Computed values

* Ta3Hg2Se6 in P-3m1, No. 164: r²SCAN+rVV10 cell volume per atom 23 A^3/atom
* Sn2Bi5O12 in C2/m, No. 12: r2SCAN cell volume per atom 15 A^3/atom
* Nb4Sr2BaO8Te in P2_1/m, No. 11: PBEsol cell volume per atom 16 A^3/atom
* Nb2TiO6 in P321, No. 150: r2SCAN cell volume per atom 11 A^3/atom
* Be3MgSiN4 in P4_2/m, No. 84: HSE06 cell volume per atom 8 A^3/atom
* Sn2AuLi2 in I4_1/amd, No. 141: r2SCAN cell volume per atom 21 A^3/atom
* MoTaSn2O6 in Fm-3m, No. 225: r²SCAN+U cell volume per atom 13 A^3/atom
* KNaSb2O6 in R-3: r2SCAN cell volume per atom 14 A^3/atom